DFT results

## orthorhombic Bi2O9SrTa2 in No. 36, substitutional C on the O site, substitutional site 8b, coordination number 1 with Ta ligands, mean bond length at the site 1.89 Å
r²SCAN results
net atomic charge of C from Bader analysis, defect charge state +6: 2.33 e
net atomic charge of C from Bader analysis, defect charge state -2: -1.58 e